First-principles data

When B on C's site at the perfect 60° dislocation in C in Fd-3m (Burgers vector 1/2⟨110⟩, line along ⟨110⟩, glide plane (111), core structure: glide set, with a 5/7 ring and its core atoms paired along the line, one defect per 10.1 Å of line) is calculated with r2SCAN, the shortest interatomic distance to B at the core in charge state -1 is 1.58 Å, the Löwdin charge on B at the dislocation core in charge state -1 is 0.00 e, the distance from the dislocation core center to the most stable site, q = -1 is 1.7 Å and the Voronoi excess volume, before segregation, of its most favourable core site at charge -1 is 23.7 %.
When interstitial B at the 60° dislocation with Burgers vector b = 1/2⟨110⟩ in platinum (Pt) in Fm3̄m (Burgers vector b = 1/2⟨110⟩, ξ = ⟨110⟩, glide on (111), linear defect density of 1 per 8.3 Å) is calculated with PBEsol, the nearest-neighbor distance of B in the bulk is 2.07 Å and the Löwdin charge of B in the bulk is -0.81 e.
We ran r2SCAN on B interstitial at the 30° Shockley partial dislocation in germanium (Ge) in Fd3̄m (Burgers vector 1/6⟨112⟩, line along ⟨110⟩, glide plane (111), core structure: glide set, with its core atoms paired along the line, one defect per 16.1 Å of line) and found that its distance between boron and its closest atom in the bulk, charge +1 is 1.93 Å and its q_Löwdin(B), bulk, defect charge +1 is -0.41 e.
When interstitial B at the core of the pure-edge Lomer dislocation with Si core atoms in silicon carbide (SiC) in F4̄3m (Burgers vector 1/2⟨110⟩, line along ⟨110⟩, glide plane (001), core structure: 5/7 ring, one defect per 12.3 Å of line) is calculated with r2SCAN (remark: the crystal between the cell's cores is strongly sheared), the shortest interatomic distance to B at the core in charge state +1 is 1.38 Å, the Löwdin charge on B at the dislocation core in charge state +1 is 0.04 e, the distance from the dislocation core center to the most stable site, q = +1 is 0.9 Å and the Voronoi excess volume, before segregation, of its most favourable core site at charge +1 is 15.2 %.